- Sr5Sb4 (Cmce): r2SCAN+rVV10 shifted to the HSE06 gap static refractive index n(0) 3.06, ε_∞ 9.34, real refractive index (589 nm) 3.61, Δn (long-wavelength limit) 0.102, birefringence Δn at 589 nm 0.135, lowest photon energy with direct absorption coefficient α_dir ≥ 1 μm⁻¹ 1.00 eV
- C18H34MgN4O14 (P-1): r2SCAN+rVV10 shifted to the HSE06 gap static refractive index n(0) 1.63, ε_∞ 2.67, real refractive index (589 nm) 1.66, Δn (long-wavelength limit) 0.275, birefringence Δn at 589 nm 0.310, reciprocal dispersive power 28
- tin(II) methylphosphonate (P21/c): r2SCAN+rVV10 shifted to the HSE06 gap static refractive index n(0) 1.76, ε_∞ 3.10, real refractive index (589 nm) 1.79, Δn (long-wavelength limit) 0.020, birefringence Δn at 589 nm 0.024, reciprocal dispersive power 32
- Zn2FeCr3O8 (R-3m): r2SCAN+U shifted to the HSE06 gap static refractive index n(0) 2.11, ε_∞ 4.44, real refractive index (589 nm) 2.17, Δn (long-wavelength limit) 0.008, birefringence Δn at 589 nm 0.014, reciprocal dispersive power 23
- GdYS2F2 (P4mm): r2SCAN shifted to the HSE06 gap static refractive index n(0) 2.33, ε_∞ 5.43, real refractive index (589 nm) 2.44, Δn (long-wavelength limit) 0.183, birefringence Δn at 589 nm 0.241, lowest photon energy with direct absorption coefficient α_dir ≥ 1 μm⁻¹ 2.67 eV
- CaTi(PO4)2 (C2/m): r2SCAN shifted to the HSE06 gap static refractive index n(0) 1.81, ε_∞ 3.27, real refractive index (589 nm) 1.85, Δn (long-wavelength limit) 0.072, birefringence Δn at 589 nm 0.080, reciprocal dispersive power 27
- K2NaAlBi2 (Ibam): r2SCAN shifted to the HSE06 gap + spin-orbit coupling static refractive index n(0) 3.15, ε_∞ 9.90, real refractive index (589 nm) 3.40, Δn (long-wavelength limit) 0.307, birefringence Δn at 589 nm 0.626, lowest photon energy with direct absorption coefficient α_dir ≥ 1 μm⁻¹ 0.85 eV
- TlAgB2Cl8 (R-3): r2SCAN shifted to the HSE06 gap + spin-orbit coupling static refractive index n(0) 1.86, ε_∞ 3.46, real refractive index (589 nm) 1.89, Δn (long-wavelength limit) 0.003, birefringence Δn at 589 nm 0.003, reciprocal dispersive power 39